FeTl<sub>2</sub>GeTe<sub>4</sub> in I-42m, #121 by PBEsol => density 7.506 g/cm³, mean distance to the nearest neighbour 2.797 Å, lattice constant a 8.249 Å, lattice constant c 6.813 Å, mean distance from the Fe site to its 4 nearest neighbours 2.580 Å
ordered Al<sub>0.5</sub>Ga<sub>0.5</sub>N in Amm2, #38 by PBE+D3(BJ) => density 4.145 g/cm³, mean distance to the nearest neighbour 1.826 Å, lattice constant a 5.706 Å, lattice constant b 3.183 Å, lattice constant c 16.51 Å, mean distance from the Ga site to its 3 nearest neighbours 1.857 Å